DFT results

Formula; Space group; Case; Functional; Remark; Surface energy γ [J/m2]
rhodochrosite (manganese(II) carbonate); #167; (101̄4) surface plane; r2SCAN+U; -; 0.51
AlReSc(031); #74; -; DFT (r2SCAN); -; 2.03
cadmium polonide(331); #216; -; DFT (r2SCAN); -; 0.30
Ag₃LiPd₂(110); #123; -; DFT (r2SCAN); -; 1.13
Si23CSe48; C2; (10-1) surface; r2SCAN+rVV10; -; 0.14
Ba₃Sn₂(210); #127; -; r2SCAN+rVV10; -; 0.59
B₂BaHfO₆(101̄4); #167; -; r2SCAN+rVV10; -; 0.93
Ag₈Bi₇Cl₄₀K₈Y(111); #2; -; DFT (r2SCAN); perhaps lowered by a distortion; 0.19
one-dimensional long-period superstructure Cu₃Pd(103); #123; -; DFT (r2SCAN); -; 1.89
Ta6Ni7; R-3m; (0001) surface; DFT (r2SCAN); -; 2.44
Cd2InBi5; C2/m; (110) surface; r2SCAN+rVV10; perhaps lowered by a distortion; 0.38
ditungsten trinitride(130); #8; -; r2SCAN+rVV10; -; 2.93
AgN₃₆W₁₇Zn₁₈(201); #187; -; DFT (r2SCAN); -; 1.66
BaGa₂Ir₃(202̄1); #191; -; DFT (r2SCAN); -; 1.38
Sc2BiSe; P-6m2; (10-10) surface; DFT (r2SCAN); -; 0.76
CoN₃₆W₁₈Zn₁₇(0001); #164; -; DFT (r2SCAN); -; 1.86
Se₄TeZn₅(210); #82; -; DFT (r2SCAN); -; 0.39
Hf₂RuTc(110); #225; -; DFT (r2SCAN); -; 2.62
KLaNaNbO₅(111); #129; -; DFT (r2SCAN); -; 0.69
CaIn₂Se₄(100); #70; -; r2SCAN+rVV10; -; 0.47
AgBa₁₁O₁₆Sr₄(001); #139; -; DFT (r2SCAN); may be polar; 0.45
SSc₄Te₅(100); #12; -; r2SCAN+rVV10; -; 0.37
AcSi2; I41/amd; (105) surface; DFT (r2SCAN); -; 0.73
CdCu₂S₃SnTe(001); #8; -; r2SCAN+rVV10; may be polar; 0.92